DFT results

According to PBEsol ΔSCF on r²SCAN+rVV10 geometries, a C atom (in C3H8Si; bonded to 3 H and Si; one of 2 alike) of the adsorbed product of the step O-SiMe3* + H → O-SiMe2(CH2)* + H2 (earlier: SiMe3(NMe2) binds at O-H and loses NMe2 as HNMe2) on (101)-oriented α-cristobalite SiO₂ with a single-silanol surface concentration of 4.9 × 10¹⁴ cm⁻² (surface coverage 0.61 nm⁻²) (remark: not checked against measurements; the product may have lower forms) has a C 1s BE shift referenced to C attached to 3 H and one Si in TMSDMA vapor of 0.02 eV.